Calculated properties

Task: estimate the DFT-r2SCAN result for non-defect Si–Si bond near the interface of Si(001) covered by Si4O5N2 (1.0 Å into the Si from interface 1, total charge 0, reaction: Si-Si + HF → Si-F + H-Si) (remark: one path at one site in one model; not checked against measurements).
Answer: activation energy of the forward reaction 1.32 eV, reverse barrier 1.88 eV and reaction energy ΔEr (EFS − EIS) -0.56 eV